Calculated properties

Calculations on a surface Ti atom (bonded to 7 Si, and to O of the adsorbate; level with the adsorbate-free surface's top heavy atom; one of 2 alike) beside reacted H2O2 (split into OH (on Ti) and OH (on Si and Ti)) on bare C54-TiSi2(001) (coverage 0.64 per nm²) with r2SCAN ΔSCF on r2SCAN+rVV10 geometries (remark: its lab check passed, but had no case like this; the thin slab distorts; the surface is metastable, as it has a lower form; its calibration, in a metal, may not carry over; other products may be lower) yield an E_B(Ti 2p3/2) (E_F = 0, calibrated to one experimental line) of 454.05 eV.
With r2SCAN ΔSCF on r2SCAN+rVV10 geometries, we obtain for a Ti atom (in Cl3Ti; bonded to 3 Cl, and to 3 N of the surface) of the adsorbed product of the step N-H* + TiCl4 → N-TiCl3* + HCl on (111) surface of TiN with a full NH overlayer where the next nitrogen layer would lie (coverage 1.08 per nm²) (remark: its lab check passed, but had no case like this; an idealized termination; its calibration, in a metal, may not carry over; the product may have lower forms; less sure for a transition metal in a compound) an E_B(Ti 2p3/2) (E_F = 0, calibrated to one experimental line) of 455.89 eV.